First-principles data

[hybrid DFT (HSE06)] Ta4NbV3C8 in Pmm2, C-site B (B(C)) (site 4 of 6), 1 out of 16: substitution energy = 0.10 eV
[DFT (r2SCAN)] ordered CaNi2P0.5As1.5 in P-4m2, P-site S (SP), 1 out of 4: substitution energy = -0.04 eV
[DFT (PBEsol)] SrYCuSe3 in Cmcm, Zn substituting for Cu, 1 in 6: substitution energy = 0.56 eV
[r²SCAN+D3(BJ)] Ag2SnTe3 in Fdd2, Te-site I (ITe) (site 1 of 3), 1 out of 12: substitution energy = 0.17 eV
[rVV10] As2Te3 in P-1, P substituting for As, 1 in 14: substitution energy = 0.42 eV
[MACE-MPA-0 (machine-learned potential)] kesterite Cu2ZnGeTe4, Cu-site Ta (TaCu) (site 2 of 2), 1 out of 8: substitution energy = 1.52 eV
[mBEEF] wolframite-type InVO4 in P2/c, H substituting for O (4-fold site), 1 in 32 (remark: doubtful: it includes the strain energy of another functional's geometry): substitution energy = 3.01 eV
[hybrid DFT (HSE06)] Ba2LaRuO6 in P-1, Ru-site Co (CoRu), 1 out of 4 (remark: not the ground state; doubtful: it includes the strain energy of another functional's geometry): substitution energy = 2.53 eV